Simulation summary

Q: What does r²SCAN+rVV10 give for BaErAgSe3 (Cmcm)?
A: The rms displacement u_rms of Ag along [100] at T = 298 K is 0.127 Å, the u_rms(Ag) along b at 298 K is 0.122 Å, the u_rms,∥c(Ag, 298 K) is 0.114 Å, the rms displacement u_rms of Ba along [100] at T = 298 K is 0.092 Å, the u_rms(Ba) along b at 298 K is 0.104 Å and the u_rms,∥c(Ba, 298 K) is 0.132 Å.

Task: estimate the r2SCAN result for orthorhombic magnesium gallium rhodium oxide MgGaRhO4 (No. 74) (T/K = 600).
Answer: 100 × F_cubic/F_harmonic at classical thermal displacements 22, percentage contribution of four-phonon processes to the scattering of heat-carrying phonons 6 and coherence contribution to lattice thermal conductivity in percent 2

Task: estimate the r²SCAN+rVV10 and r²SCAN result for orthorhombic RuC4O4 (No. 72).
Answer: Fröhlich α (holes) 3.64, E_bind of the hole polaron 152 meV and average ħω_LO 37 meV

Q: What does r2SCAN give for Ca3Al2P4 (C2/c) (remark: without LO-TO splitting)?
A: The ω_max(Γ) is 436 1/cm.

Task: estimate the r2SCAN result for triclinic K6CuSi2O8 (No. 2).
Answer: rms atomic displacement of potassium per Cartesian direction at 0 K 0.061 Å, rms atomic displacement of copper per Cartesian direction at 0 K 0.043 Å, rms atomic displacement of silicon per Cartesian direction at 0 K 0.046 Å and rms atomic displacement of oxygen per Cartesian direction at 0 K 0.064 Å

Q: What does r²SCAN+U give for Mn3OF5 (C2/m)?
A: The rms displacement u_rms of F along [100] at T = 298 K is 0.115 Å, the u_rms(F) along b at 298 K is 0.112 Å and the u_rms,∥c(F, 298 K) is 0.123 Å.

Measurements on Ag2CdGeS4 (orthorhombic, Pmn2_1, Pmn21) find a density of 4.8334 g/cm³ (X-ray density).
Q: What does r2SCAN give for tetragonal Ag2CdGeS4 (No. 121)?
A: The ΔE_hull is 15 meV atom⁻¹, the E_coh per atom is 3.25 eV per atom and the crystallographic density Dx is 4.77 g cm⁻³.

Task: estimate the r²SCAN+rVV10 result for Sr5Sb3F (I4/mcm) (at 600 K).
Answer: lattice thermal conductivity 0.54 W/m·K, lattice thermal conductivity κ_pure of isotopically pure material 0.54 W/m·K, lattice thermal conductivity of a polycrystal with 100 nm grains 0.50 W/m·K, lattice thermal diffusivity (D_lat) 0.42 mm²/s, CV 1.27 MJ/(m³ K) and heat-capacity-weighted phonon–phonon linewidth in per cent of frequency 6.9

Task: estimate the r2SCAN result for monoclinic neodymium magnesium tin oxide Nd2MgSnO6 (No. 14).
Answer: slope of ω(P) for the highest-energy phonon 6.3 cm-1/GPa, Grüneisen parameter of the highest-frequency mode 1.51, minimum mode Grüneisen parameter for frequencies at or above 50 cm-1 0.37 and incompressibility 157 GPa

Task: estimate the r2SCAN result for monoclinic barium zinc aluminum fluoride BaZnAlF7 (No. 14).
Answer: αe 4.48, conduction-band polaron binding energy 210 meV, electron polaron effective mass 1.8 m_0 and average ħω_LO 44 meV

Task: estimate the r2SCAN result for FeSi-type OsSi (T/K = 600).
Answer: ω at 50% κph accumulation (100 nm grains) 83 1/cm and ω at 90% κph accumulation (100 nm grains) 174 1/cm

Task: estimate the r²SCAN+U+rVV10 and HSE06 result for CsMnI3 (P63/mmc).
Answer: centre of the most intense infrared absorption band 158 1/cm, integrated IR intensity (strongest peak) 187 km/mol, infrared intensity sum 440 km/mol and ωLO,max 179 1/cm

Task: estimate the r²SCAN + SOC result for hole transport in monoclinic copper zirconium telluride Cu2ZrTe3 (No. 12) (remark: The undoped crystal's own electrons and holes change the coefficient by 10 μV/K or more up to 10¹⁹ per cm³ at 300 K, up to 10²⁰ at 600 K and up to 10²⁰ at 900 K, and the second set's often at heavier doping and lower temperature too. Those values, of which some even have their sign reversed, hang on the overlap, and on giving electrons and holes the same relaxation time. r2SCAN can close a real gap. HSE06 gives these bands a gap of 0.19 eV).
Answer: thermopower S with 1e+18 carriers/cm³ at 600 K -7 μV K⁻¹, thermopower S with 1e+19 carriers/cm³ at 600 K 1 μV K⁻¹, thermopower S with 1e+20 carriers/cm³ at 600 K 58 μV K⁻¹ and thermopower S with 1e+21 carriers/cm³ at 600 K 50 μV K⁻¹

Task: estimate the r2SCAN result for rhombohedral In3O3N (No. 166) (remark: without LO-TO splitting).
Answer: ω_max(Γ) 679 1/cm

Task: estimate the HSE06 result for the S(2p3/2) photoemission peak of orthorhombic AgInS2.
Answer: core-level binding energy referenced to the VBM 160.54 eV

Q: What does r2SCAN give for olivine-type Na2ZnCl4?
A: The rms displacement u_rms of Cl along [100] at T = 298 K is 0.170 Å, the u_rms(Cl) along b at 298 K is 0.169 Å and the u_rms,∥c(Cl, 298 K) is 0.150 Å.